Simulation summary

DFT-HSE06 run on SnGeTe3 (010) surface (Ima2), slab thickness = 12.6 Å (remark: doubtful) finished: WF = 4.6 eV
DFT-PBEsol run on intermetallic PtNi5 (10-10) surface (P-3m1), slab thickness = 6.6 Å finished: WF = 5.1 eV